DFT results

With rVV10, we obtain for PbCdSe2 (R3m) an orientationally averaged effective hole mass (harmonic average) of 0.840 m_e, a Hill-averaged shear modulus GH of 9.48 GPa, a Hill-averaged Young's modulus of 26.13 GPa, an elastic stiffness c11 of 49.04 GPa and an elastic stiffness c12 of 28.91 GPa.

With mTASK, we obtain for HgSbO2I (P21/m) an orientationally averaged effective hole mass (harmonic average) of 1.107 m_e.

With r2SCAN+D3(BJ), we obtain for Mg2Al3InSe8 (R-3m) (remark: doubtful) an orientationally averaged effective hole mass (harmonic average) of 1.162 m_e.

With MGGAC, we obtain for Hf3Zr2S6Se4 (P3m1) an orientationally averaged effective hole mass (harmonic average) of 0.324 m_e.

With BLYP+U, we obtain for K2ZnGeO4 (I-4) (remark: doubtful) an orientationally averaged effective hole mass (harmonic average) of 5.026 m_e.

With PBEsol+D3, we obtain for SOCl2 (thionyl chloride) (P21/m) (remark: doubtful: it relaxed to a cell whose proportions differ from the given one's by over 8%) an orientationally averaged effective hole mass (harmonic average) of 3.640 m_e.

With PBEsol+D3(BJ), we obtain for Cs2P2S5O (Imm2) an orientationally averaged effective hole mass (harmonic average) of 1.155 m_e and a formation energy referenced to the Immm phases of CsPS3 and CsPO3 of 4.816 meV per atom.

Calculations on BaMg7O8 (P-6m2) with AM05 yield an orientationally averaged effective hole mass (harmonic average) of 1.276 m_e.